Crystal & System & Theory & Remark & Result \\
\hline
clean Ru(0001) & reaction Hf(OtBu)4 → C16H35HfO4* + H* (by C-H scission; Hf(OtBu)4 = tetrakis(tert-butoxo)hafnium) at a full inhibitor layer of butanal (bound by butanal → C4H7O* + ½ H2; 3.8 per nm²), less one molecule per cell,, 1.57 nm² supercell, gas pressure 10 Pa & transition-state theory on optB88-vdW//r2SCAN+rVV10 & not checked against measurements; assumes that the H is carried off; with estimated vibrations & log10 of the net rate per site in s⁻¹, ignoring competing reactions (150 °C) -0.9; log10 of the net rate per site in s⁻¹, ignoring competing reactions (250 °C) -1.3; log10 of the net rate per site in s⁻¹, ignoring competing reactions (350 °C) -2.0 \\
amorphous SiO2 surface bearing 4.1 OH groups per nm² & reaction [C4H9O3P]H* + RuCp2 → [C4H9O3P]Ru(C5H5)* + CpH (RuCp2 = bis(cyclopentadienyl)ruthenium) at a full inhibitor layer of butylphosphonic acid (bound by BuPO3H2 + OH* → PC4H10O3* + H2O; 3.4 per nm²), less one molecule per cell,, 1.45 nm² supercell, gas pressure 10 Pa & transition-state theory on HSE06-D3(BJ)//r2SCAN+rVV10 & not checked against measurements; one patch of a glass that a learned potential made; the slab has a lower form; with estimated vibrations & log10 of the net rate per site in s⁻¹, ignoring competing reactions (150 °C) -17.6; log10 of the net rate per site in s⁻¹, ignoring competing reactions (250 °C) -14.4; log10 of the net rate per site in s⁻¹, ignoring competing reactions (350 °C) -12.2 \\
clean TiN(100) & reaction Ru(tmm)(CO)3 → Ru(tmm)(CO)2* + CO* (Ru(tmm)(CO)3 = tricarbonyl(trimethylenemethane)ruthenium) at a full inhibitor layer of butylamine (bound by BuNH2 → C4H10N* + ½ H2; 5.6 per nm²), 1.78 nm² supercell, gas pressure 10 Pa & transition-state theory on rev-vdW-DF2//r2SCAN+rVV10 & not checked against measurements; from a constrained structure, not a true saddle; its electronic state is in doubt; the final products' energy is unknown; with estimated vibrations & log10 of the net rate per site in s⁻¹, ignoring competing reactions (150 °C) -50.4; log10 of the net rate per site in s⁻¹, ignoring competing reactions (250 °C) -41.2; log10 of the net rate per site in s⁻¹, ignoring competing reactions (350 °C) -35.0 \\
bare W(110) & reaction Hf(NMe2)4 → C8H23HfN4* + H* (by C-H scission; Hf(NMe2)4 = tetrakis(dimethylamido)hafnium) at a full inhibitor layer of hexamethyldisilazane (bound by SiMe3(NHSiMe3) → Si2C6H18N* + ½ H2; 2.0 per nm²), less one molecule per cell,, 1.48 nm² cell, gas at 10 Pa & transition-state theory on optB88-vdW//r2SCAN+rVV10 & not checked against measurements; assumes that the H is carried off; other bonds change too; with estimated vibrations & log10 of the net rate per site in s⁻¹, ignoring competing reactions (150 °C) 4.1; log10 of the net rate per site in s⁻¹, ignoring competing reactions (250 °C) 2.9; log10 of the net rate per site in s⁻¹, ignoring competing reactions (350 °C) 1.4 \\
clean Cu(111) & reaction Ru(EtCp)2 → C14H17Ru* + H* (by C-H scission; Ru(EtCp)2 = bis(ethylcyclopentadienyl)ruthenium) at a full inhibitor layer of methanethiol (bound by MeSH → CH3S* + ½ H2; 6.1 per nm²), less one molecule per cell,, 1.48 nm² supercell, gas pressure 10 Pa & transition-state theory on r2SCAN+rVV10 & not checked against measurements; an unconfirmed saddle; assumes that the H is carried off; the inhibitors move aside, over an unknown barrier; with estimated vibrations & log10 of the net rate per site in s⁻¹, ignoring competing reactions (150 °C) -9.2; log10 of the net rate per site in s⁻¹, ignoring competing reactions (250 °C) -7.5; log10 of the net rate per site in s⁻¹, ignoring competing reactions (350 °C) -6.4 \\
amorphous Al2O3 with 7.2 OH per nm² & reaction Mo(MeCp)(CO)2(NO) → Mo(MeCp)(CO)(NO)* + CO (Mo(MeCp)(CO)2(NO) = dicarbonyl(methylcyclopentadienyl)(nitrosyl)molybdenum) at a full inhibitor layer of aniline (bound by aniline + OH* → C6H6N* + H2O; 4.5 per nm²), less one molecule per cell,, 1.11 nm² cell, gas at 10 Pa & transition-state theory on optB88-vdW//r2SCAN+rVV10 & not checked against measurements; a higher saddle may lie on the way; from a constrained structure, not a true saddle; one patch of a glass that a learned potential made; the constraint may raise the top; the slab has a lower form; the true top may be higher; with estimated vibrations & log10 of the net rate per site in s⁻¹, ignoring competing reactions (150 °C) -38.1; log10 of the net rate per site in s⁻¹, ignoring competing reactions (250 °C) -31.4; log10 of the net rate per site in s⁻¹, ignoring competing reactions (350 °C) -26.7 \\
a-Si3N4 surface bearing 4.3 NH2 groups and 4.3 NH groups per nm² & reaction SiMe3(NHSiMe3) → hmds* + H* (by N-H scission, opening one of the surface's Si-N bonds; SiMe3(NHSiMe3) = hexamethyldisilazane), 1.16 nm² supercell, gas pressure 10 Pa & transition-state theory on rev-vdW-DF2//r2SCAN+rVV10 & this method missed its lab check on sticking probabilities; its edge-sharing tetrahedra may be unusually reactive; one patch of a glass that a learned potential made; the product can fall back, so it assumes a further step that takes 1 s; the saddle covers only part of the step; the slab has a lower form; with estimated vibrations & log10 of the net rate per site in s⁻¹, ignoring competing reactions (150 °C) -19.9; log10 of the net rate per site in s⁻¹, ignoring competing reactions (250 °C) -18.5; log10 of the net rate per site in s⁻¹, ignoring competing reactions (350 °C) -18.3; log10 of the net rate per site in s⁻¹, ignoring competing reactions (450 °C) -18.2 \\
amorphous HfO2 surface bearing 6.7 OH groups per nm² & reaction O-H* + Hf(OtBu)4 → O-Hf(OtBu)3* + tBuOH (Hf(OtBu)4 = tetrakis(tert-butoxo)hafnium) at a full inhibitor layer of bis(dimethylamino)dimethylsilane (bound by SiMe2(NMe2)2 + H* → SiC4H12N* + C2H7N; 1.7 per nm²), less one molecule per cell,, 1.19 nm² supercell, gas pressure 10 Pa & transition-state theory on r2SCAN+rVV10 & not checked against measurements; crowded by its periodic images; one patch of a glass that a learned potential made; with estimated vibrations & log10 of the net rate per site in s⁻¹, ignoring competing reactions (150 °C) 4.0; log10 of the net rate per site in s⁻¹, ignoring competing reactions (250 °C) 2.9; log10 of the net rate per site in s⁻¹, ignoring competing reactions (350 °C) 1.2 \\